Co$_{4}$AgIr (space group P4/mmm) was studied in optB88-vdW, where its magnetic moment equals 1.05 μB per atom.

Sb$_{2}$RuFeO$_{6}$ (space group Cm) was studied in HSEsol, where its magnetic moment equals 0.60 μB per atom.

Within PBEsol, C$_{8}$H$_{5}$NiS$_{5}$ (space group P2$_{1}$) is found to have a magnetic moment of 0.05 μB per atom.

Mo$_{2}$VSe$_{2}$Te$_{4}$ (space group P3m1) was studied in ωB97X, where its magnetic moment equals 0.11 μB per atom.

Within LDA, Fe$_{7}$Ni (space group Pmmm) is found to have a magnetic moment of 2.21 μB per atom.

Within MS-B86bl, ordered Ta$_{0.75}$Nb$_{0.25}$Co$_{2}$Ga (space group Pm$\bar{3}$m) (spins alternating (001) planes) is found to have a magnetic moment of 0.00 μB per atom.

Fe$_{2}$Co$_{5}$ (space group R$\bar{3}$m) (on the lattice of Ru2Co5) was studied in PBEsol, where its magnetic moment equals 1.92 μB per atom.

V2CoNiSi2 (space group P-4m2) (-1% biaxial strain in the (001) plane) was studied in AM05 (remark: doubtful), where its magnetic moment equals 0.00 μB per atom.

Co$_{4}$RuNi (space group P$\bar{6}$m2) was studied in r2SCAN, where its magnetic moment equals 1.28 μB per atom.

Within r2SCAN, V$_{8}$CrFe$_{3}$ (space group C2/m) (on the lattice of V8CrW3) (remark: doubtful: the cells may be in different spin or electronic states, so their differences needn't come from the stated change) is found to have a magnetic moment of 0.12 μB per atom.

Mg$_{2}$Sc$_{3}$MnS$_{8}$ (space group R$\bar{3}$m) (at 2 GPa) was studied in rMS-RPBEl, where its magnetic moment equals 0.29 μB per atom.

NdZnAl (space group P$\bar{6}$2m) was studied in PBEsol, where its magnetic moment equals 1.26 μB per atom.

Within PBEsol, La$_{4}$Co$_{3}$Zn (space group Pmm2) is found to have a magnetic moment of 0.08 μB per atom.

Within PBEsol+U, NdAuIn3 (space group I4mm) is found to have a magnetic moment of 0.21 μB per atom.

InFeB2O6 (space group R-3) (spins parallel) was studied in TASK, where its magnetic moment equals 0.50 μB per atom.

Within r²SCAN+D3(BJ), CuSiO$_{3}$ (copper metasilicate) (space group Pmma) (-2.4% biaxial strain in the (001) plane, other dimensions held) (remark: not the ground state) is found to have a magnetic moment of 0.20 μB per atom.

CsCl-type CoSi (space group Pm-3m) was studied in rSCAN, where its magnetic moment equals 0.46 μB per atom.

Within WC, RuNi$_{2}$Cu$_{5}$ (space group C2/m) is found to have a magnetic moment of 0.19 μB per atom.

Within LDA, TiMnCoGa (space group F$\bar{4}$3m) (-2.4% biaxial strain in the (001) plane) is found to have a magnetic moment of 0.23 μB per atom.

Within HSE06, FeNiMn$_{2}$O$_{6}$ (space group R3) (remark: not the ground state) is found to have a magnetic moment of 1.20 μB per atom.

Within HSE06, Cs2KMoBr6 (space group Fm-3m) is found to have a magnetic moment of 0.30 μB per atom.

Within rVV10, Mn2Ir4InAl (space group P4/mmm) is found to have a magnetic moment of 1.01 μB per atom.

Co$_{2}$Pt$_{4}$AuCu (space group P4mm) (+1.5% biaxial strain in the (110) plane) was studied in HSE06, where its magnetic moment equals 0.69 μB per atom.

Within r2SCAN, Fe$_{3}$CoPtNi (space group P4mm) is found to have a magnetic moment of 1.96 μB per atom.